Computed values

* clean c-TaN(100) with a distorted structure, surface Ta atom (bonded to 5 N, and to N of the adsorbate; 0.4 Å below the adsorbate-free surface's top heavy atom; one of 2 alike) beside intact adsorbed HfCp(NMe2)3, at a coverage of 0.65/nm²: r²SCAN ΔSCF on r²SCAN+rVV10 geometries (remark: its lab check passed, but had no case like this; the thin slab distorts; the surface is metastable, as it has a lower form; the slab is probably too thin, so it may be 0.4 eV off; its calibration, in a metal, may not carry over; a bond of the surface opens) Ta 4f7/2 core-level binding energy (CLBE, Fermi-level reference, aligned to one measured peak) 23.83 eV